Calculated properties

We ran r2SCAN+U on Co₃V₂O₈ (Cmc2₁) and found that its μ0M is 0.73 T.
We ran r2SCAN on NiPdGaAl (P4mm) and found that its C_abs/V of a small sphere in water (400–700 nm) is 22 μm²/μm³ and its C_abs/V of a small sphere in water (700–1350 nm) is 7.7 μm²/μm³.
We ran r2SCAN on SrPt2Al2 (P4/nmm) and found that its ε2^inter(3 eV) is 5.5 and its ε2^inter(5 eV) is 4.7.
When CaCu3Ir4O12 (Im-3) is calculated with r2SCAN, the DOS(EF) is 0.34 per eV per atom.
We ran r2SCAN on YSc₂Zn₂ (P4/mbm) and found that its worst-axis resistivity scaling figure of merit ρ0 × λ is 42.8 ×10⁻¹⁶ Ω m².
When La5Au2Si2 (Cmce) is calculated with r2SCAN, the ε2^inter(3 eV) is 9.1 and the ε2^inter(5 eV) is 8.4.
We ran r2SCAN+U+rVV10 on Mn(HSO₄)₂·H₂O (P2₁/c) and found that its formation energy per atom is -1.47 eV per atom.
We ran r2SCAN on Sr₂Zn₁₅Al₂ (R3̄m) and found that its mean atoms-in-molecules (AIM) basin volume for Sr is 18.2 Å^3, its mean atoms-in-molecules (AIM) basin volume for Zn is 16.6 Å^3 and its mean atoms-in-molecules (AIM) basin volume for Al is 15.3 Å^3.